First-principles data

[HSE06-D3//r2SCAN+rVV10] SiMe3(NHSiMe3) adsorbed on amorphous SiO2 with 2.1 OSiMe3 and 2.1 OH per nm², coverage 0.69 per nm², intact (remark: not checked against measurements; one small patch, and a learned potential made the glass; the surface is metastable, as it has a lower form): adsorption energy (negative if bound) = -0.89 eV